Computed values

Crystal & Symmetry & Method & Remark & Energy relative to the Pbca phase [meV atom⁻¹] \\
\hline
hafnium(IV) oxide (HfO₂) & P4₂/nmc, No. 137 & DFT (PBEsol) & - & 35.55 \\
AgF2 & Fm-3m & PET-MAD-S 1.6 (machine-learned potential) & doubtful: it includes the strain energy of another functional's geometry & 129.8 \\
pyrite-type palladium disulfide & Pa-3, No. 205 & DFT (PBE) & doubtful: it includes the strain energy of another functional's geometry & 33.26 \\
tungstia (WO₃) & Pm-3m, No. 221 & DFT (LDA) & - & 22.63 \\